First-principles data

Q: What does revPBE give for a (0001) film of Re<sub>3</sub>Ni (about 9 Å thick, with platinum in place of the outermost nickel)?
A: The work function is 5.25 eV.

Task: estimate the DFT (r2SCAN) result for the (100) surface of Nb3MoCN2 (I4mm) (10.9 Å film).
Answer: work function 3.45 eV